| compound | space group | system | theory | remark | isotropic ¹³⁷Ba hyperfine coupling a [MHz] | anisotropic ¹³⁷Ba hyperfine parameter b (A∥ = a + 2b) [MHz] |
|---|---|---|---|---|---|---|
| monoclinic hafnia | P21/c | Ba dopant on a Hf site next to a S dopant on an O site, charge +1, spin 1/2, on the O site with 3 Hf at a mean 2.08 Å, about C1 symmetry, nucleus: Ba with 7 O at 2.34 to 3.36 Å and 1 S at 2.84 Å, part of the defect, 2.84 Å from the atom with the most spin | r²SCAN on HSE06 geometries | this charge is never the stable one; the isotropic part lacks core polarization | 15.3 | 16.8 |